Calculated properties

RaMn$_{2}$Bi$_{2}$ (I4/mmm) by PBEsol (remark: not the ground state) → calculated band gap 0.00 eV
Ba$_{3}$Sc$_{2}$Bi$_{4}$ (C2/m), -0.75% biaxial strain in the (100) plane by WC → electron band mass 1.66 m₀